## PbInFe2 (#44)
r²SCAN+rVV10 results
theoretical band gap: 0.00 eV

## ZnAu2Sc2In3 (#115)
optB86b-vdW results
theoretical band gap: 0.00 eV

## Zn4La4As3P (#44)
DFT (LDA) results
theoretical band gap: 0.00 eV

## CaBa7O8 (#187)
EV93 results
theoretical band gap: 2.86 eV